Calculated properties

## Sc4AgZn(110) slab (P4/mmm, #123), 4.6 Å slab
r2SCAN results
surface energy: 1.13 J m⁻²

## BaRh2In(11-20) slab (R-3m, #166), 11.5 Å slab
r2SCAN results
surface energy: 0.97 J m⁻²

## HfRuPdGa (I-4m2, #119), neutral Ga vacancy, relative to the pure elements, supercell of 32 atoms
N12 results
remark: doubtful: it includes the strain energy of another functional's geometry
defect formation enthalpy ΔHf: 3.36 eV

## HfPtNiIn, (110) surface slab, ca. 9 Å thick, outermost indium exchanged for cadmium
HSE06 results
workfunction: 4.17 eV

## Ti2VIr2CoAl2 (P-4m2, #115), Ge substituting for Al, 1 out of 8
r2SCAN results
a-axis lattice constant: 4.294 Å
cell parameter along the c axis: 6.090 Å
mean distance between the dopant and its 14 nearest neighbours: 2.813 Å
ΔV/V (per-atom volumes): 0.140 %

## beta-WP2, Zn substituting for W, 1 out of 12
N12 results
remark: doubtful: it includes the strain energy of another functional's geometry
substitution energy: 3.42 eV

## MgMnVP2O8F2 (P-1), neutral O vacancy (site 4 of 4), 30-atom cell
r2SCAN results
total magnetic moment per cell: 12 μ_B
largest on-site spin moment: 3.958 μ_B

## In4GaAl3N8 (Cm, #8), neutral N vacancy (site 6 of 8), cell size N_atoms = 32
LDA results
remark: doubtful
total magnetic moment per cell: 0.132 μ_B
largest on-site spin moment: 0.033 μ_B